Computed values

Be2Si2PBi3 in C2 by HSE06 => volume 23.9 Å³ per atom
Mg2Y3Al in P-3m1 by PBEsol => resistivity at 300 K 53.7 μΩ cm